First-principles data

DFT (r2SCAN) run on MgHg₂SSe₂ (010) surface (No. 36), film thickness 3.6 Å finished: calculated band gap E_g = 1.85 eV
r2SCAN+rVV10+SOC run on Ag₂CuIn₄ (001) surface (No. 12), film thickness 16.2 Å finished: calculated band gap E_g = 0.00 eV
hybrid DFT (HSE06) run on PtNi₂Sn₄ (0001) surface (No. 166), film thickness 8.9 Å finished: calculated band gap E_g = 0.00 eV
hybrid DFT (HSE06) run on IrCoNi₂Al₄ (100) surface (No. 107), film thickness 6.0 Å finished: calculated band gap E_g = 0.00 eV
mBEEF run on Hf₂FeIn (No. 123) finished: calculated band gap E_g = 0.00 eV
hybrid DFT (HSE06) run on EuHgPb (101̄0) surface (No. 186), film thickness 8.6 Å finished: calculated band gap E_g = 0.00 eV
HISS run on Hf2TiTe6 (R-3) finished: calculated band gap E_g = 0.00 eV
DFT (LDA) run on potassium hexafluoroarsenate(V) (KAsF₆) (No. 12) finished: calculated band gap E_g = 5.46 eV
DFT (LDA) run on CaRu₄Sn₆ (001) surface (No. 121), film thickness 14.7 Å finished: calculated band gap E_g = 0.00 eV
hybrid DFT (HSE06) run on Ta4Ga2C (Pbam), (100) surface, 7.2 Å film finished: calculated band gap E_g = 0.00 eV
LC-ωPBE run on Nb2S5 (C2/c) finished: calculated band gap E_g = 5.10 eV
HISS run on SrHOCl (P63mc) finished: calculated band gap E_g = 7.32 eV
r2SCAN+rVV10 run on FeBi₂F₈ (010) surface (No. 12), film thickness 7.3 Å finished: calculated band gap E_g = 1.15 eV
hybrid DFT (HSE06) run on scheelite-type barium molybdate(VI) finished: calculated band gap E_g = 5.71 eV [measured: optical gap 4.5 eV (scheelite, powder, ball-milled 5 h at 500 rpm, crystallite size 24 nm, UV-Vis absorption)]
HISS+SOC run on ScBi₃Se₆ (010) surface (No. 11), film thickness 8.0 Å finished: calculated band gap E_g = 1.27 eV
hybrid DFT (HSE06) run on SrCu₃Si₂ (No. 194) finished: calculated band gap E_g = 0.00 eV